DFT results

| Formula | Symmetry | Method | Mean W-site bond distance (CN = 4) [Å] |
|---|---|---|---|
| HfW2O6 | C2 | GGA-PBEsol | 1.948 |